With PBEsol, we obtain for TaTiSi (space group P-62m) a ΔHf of -0.67 eV per atom.